r²SCAN predicts that Al<sub>5</sub>Nb in P6<sub>3</sub>22, No. 182 has a spread of the superconducting gap over the Fermi surface in r2SCAN, with any correction for spin-orbit coupling of 31 %, a London penetration depth without defects in r2SCAN, with any correction for spin-orbit coupling of 80 nm, a coherence length without defects in r2SCAN, with any correction for spin-orbit coupling of 14 nm, a product of λ and the phonons' mean square energy in r2SCAN, with any correction for spin-orbit coupling of 678 meV², a logarithmic mean energy of the phonons that couple in r2SCAN, with any correction for spin-orbit coupling of 21.3 meV and a depairing current density without defects of 117 MA/cm².

r²SCAN gives SrMg3Cd2 in P6/mmm a volume of 26.2 Å³ per atom.

r²SCAN gives a Tc<sub>3</sub>W(211) slab in P4<sub>2</sub>/mmc, No. 131 a surface energy of 2.97 J/m².

Boltzmann equation in PET-MAD, on a structure that the potential relaxed and DFT didn't gives Pb<sub>2</sub>Tl<sub>2</sub>O<sub>3</sub> in P2<sub>1</sub>/c, No. 14 (temperature: 300) a share of the lattice thermal conductivity that is tunnelling between modes at 300 K by the Boltzmann equation in a learned potential of 44.35 %, a share of the heat-carrying phonons' scattering that is by four-phonon collisions at 300 K by the Boltzmann equation in a learned potential of 12.6 %, a free path beyond which half of the heat is carried at 300 K by the Boltzmann equation in a learned potential of 6.1 nm, a lattice thermal conductivity along a at 300 K by the Boltzmann equation in a learned potential of 0.43 W/(m K), a lattice thermal conductivity along b at 300 K by the Boltzmann equation in a learned potential of 0.62 W/(m K) and a lattice thermal conductivity along c at 300 K by the Boltzmann equation in a learned potential of 0.86 W/(m K).